Calculated properties

* Mg2GaPN4 (Pmn21): r²SCAN with HSE06 band edges p-type pinning level above the valence band edge 1.30 eV, n-type doping limit (E_CBM − E_F) 1.42 eV
* Ta₂PdS₆ (#12), sulfur monovacancy, on the 4i (0.34, 0, 0.46) site: HSE06 (remark: further charges may be stable) E(+2/+1) - E_VBM 0.23 eV, E_CBM - E(+2/+1) 0.07 eV, E(+1/0) - E_VBM 0.29 eV, donor ionization energy (+1/0) 0.02 eV
* Ca₂Pd₃Al (#166), (101̄1) face, outermost layer Pd, subsurface Ca: r²SCAN work function 3.19 eV
* La₆Si₇Br₃ (#59), (0 1 1) face, outermost layer Br, subsurface Si: r²SCAN direction-averaged surface stress (tensile positive) 0.1 N/m